Computed values

Calculations on the gas-phase ligand exchange SiF3CH2CH3 + Zn(C2H5)2 → SiF2(CH2CH3)2 + Zn(C2H5)F with transition-state theory with Eckart tunneling on PBE0-D3(BJ)//ωB97X-D3(BJ) (remark: not checked against measurements) yield a log10 k at 100 °C (high-pressure limit, k in cm³ molecule⁻¹ s⁻¹) of -30.6, a log10 k at 200 °C (high-pressure limit, k in cm³ molecule⁻¹ s⁻¹) of -27.5, a log10 k at 300 °C (high-pressure limit, k in cm³ molecule⁻¹ s⁻¹) of -25.5 and a log10 k at 400 °C (high-pressure limit, k in cm³ molecule⁻¹ s⁻¹) of -24.0. With LAK on r²SCAN geometries, we obtain for a Ga atom (with a share of the trapped electrons; neighbours O at 1.95, 1.98, 2.05 and 2.15 Å; nearest metal Zn at 2.75 Å; 1.56 Å from the defect) at an O vacancy with one H 3.0 Å away (charge -1; as H on metal; the missing O was bonded to 1 Ga and 2 Zn; the metals nearest to the vacant site are Ga at 1.6 Å, Zn at 1.7 Å, Zn at 2.0 Å, Zn at 3.0 Å and Zn at 3.2 Å) in amorphous In-Ga-Zn oxide (In:Ga:Zn = 5:1:3) (remark: such values missed their lab check; a learned potential made the glass; it may ionize in a larger cell; metals trap two of the electrons, and in HSE06 such forms are almost never as stable as charge +1) a quadrupole interaction constant C_Q of the ⁷¹Ga nucleus of -16.9 MHz and a quadrupolar asymmetry parameter η<sub>Q</sub> of 0.18. Calculations on an O atom (bonded to 1 In and 2 Zn at 1.91 to 2.02 Å) in amorphous InGaZnO_x (In/Ga/Zn molar ratio 2/1/3) (quenched structure 5, no defects) with r²SCAN with semicore states (remark: such values missed their lab check; a learned potential made the glass) yield a C_Q(¹⁷O) of 4.79 MHz. With harmonic transition-state theory on RPBE//rev-vdW-DF2, we obtain for the dissociation of adsorbed O<sub>3</sub> into adsorbed O<sub>2</sub> and O on Ir(100) (remark: it probably has a faster way to split; no saddle, as the path falls straight to the products; a reactant or product has no intact minimum) a log10 k<sub>b</sub> (s⁻¹ per site, unit coverages) at 300 °C of -8.4. Calculations on a surface Al atom (bonded to 3 O, and to C of the adsorbate; 0.4 Å above the adsorbate-free surface's top heavy atom) beside intact adsorbed AlMeCl2 on pristine (0001) facet of α-phase Al<sub>2</sub>O<sub>3</sub> (adsorption density 0.73 nm⁻²) with PBEsol ΔSCF on r²SCAN+rVV10 geometries (remark: its lab check passed, but had no case like this; its calibration, in a metal, may not carry over) yield an Al 2p3/2 core ionization energy (relative to the vacuum level of the surface with no adsorbate, calibrated using one experimental peak) of 78.91 eV. With r²SCAN+SOC, we obtain for Nb<sub>7</sub>B<sub>4</sub>C<sub>4</sub> in No. 71 (r2SCAN-relaxed structure, a < b < c) a G/A (ballistic) across (111) of 0.425 ×10¹⁵ S/m². With hybrid DFT (HSE06), we obtain for the N-Zr pair (NO–ZrHf) in baddeleyite-type HfO<sub>2</sub> (charge 0, spin 1/2, on the O site with 3 Hf at a mean 2.08 Å, about C1 symmetry, nucleus: O with 3 Hf at 2.14 to 2.26 Å and 1 Zr at 2.25 Å, 2.97 Å from the atom with the most spin) (remark: this charge is never the stable one) a ¹⁷O A-tensor eigenvalue of smallest magnitude of -2.34 MHz, an oxygen-17 hyperfine interaction tensor eigenvalue with the middle absolute value of -2.39 MHz, a largest-magnitude principal value of the ¹⁷O hyperfine tensor of -9.70 MHz and a core-polarization contribution to the ¹⁷O isotropic hyperfine coupling constant of 1.74 MHz. Calculations on substitutional Ru on the Ga site (RuGa) in GaN (charge 0, spin 1/2, about Cs symmetry, nucleus: Ga with 4 N at 1.91 to 1.95 Å, 3.25 Å from the atom with the most spin, mean of 2 alike) with PBEsol on HSE06 geometries yield a ⁶⁹Ga nuclear quadrupole coupling eQV_zz/h of -4.62 MHz and a N↑ − N↓ in the atom's Voronoi cell of 0.017 electrons. With r²SCAN+rVV10, we obtain for perovskite BaZrO<sub>3</sub> with 2 Na substituting for Ba and 1 O vacancy per 8 formula units (lowest-energy ordering found, stress-free Pmm2 structure) (remark: not checked against measurements) an effective coordination number (ECoN) of Na of 6.3, a maximum Na displacement from the ideal position of 0.52 Å, a mean bond distance around Zr of 2.084 Å, a smallest nearest-neighbor distance around Zr of 1.947 Å, an effective coordination number (ECoN) of Zr of 5.7 and a maximum Zr displacement from the ideal position of 0.16 Å. Calculations on an O atom (in C2F3O2; bonded to C; accepting an H bond from O) of reacted CF3COOH (split into C2F3O2 (on Cu) and H (on O)) on clean Cu<sub>2</sub>O(111) (adsorption density 0.81 nm⁻²) with HSE06 ΔSCF on r²SCAN+rVV10 geometries (remark: not checked against measurements; another termination may be more stable; the surface is metastable, as it has a lower form; includes a rearrangement of the slab; other products may be lower; less sure, as electrons probably drifted into a level that the hole pulls down) yield an O 1s binding energy minus that of O bonded to C in gaseous CF<sub>3</sub>COOH of -2.44 eV. With DFT (r2SCAN), we obtain for the C-Si pair (CAs–SiGa) in GaAs (charge 0, C3v symmetry, local vibrational mode: the 4th highest of 4) a fractional contribution to the mode's kinetic energy from the 2nd largest contributor of 3 arsenic atoms 2.46 Å from the defect's silicon of 0.04, a fractional contribution to the mode's kinetic energy from the 3rd largest contributor of 3 arsenic atoms 2.46 Å from the defect's silicon of 0.03 and an angle between ⟨111⟩ and the displacement of the defect Si atom of 2 °. With rev-vdW-DF2, we obtain for the reaction Cu(P(CH3)3)(acac)* → Cu(CH3C(O)CHC(CH2)O)(P(CH3)3)* + H* on Al-terminated θ-CuAl2(001) precovered with 1.6 acac per nm² (1.83 nm² cell, acac: acetylacetonate) (remark: the surface itself rearranges) a C–H distance in the transition state, breaking bond of 1.68 Å, a magnitude of the imaginary frequency at the transition state in the rigid-slab approximation of 1232 cm-1, a Q<sub>ads</sub>^TS (Bader, net) of -3.72 e and a ΔE<sub>ZPE</sub>‡ for the forward reaction of -0.20 eV.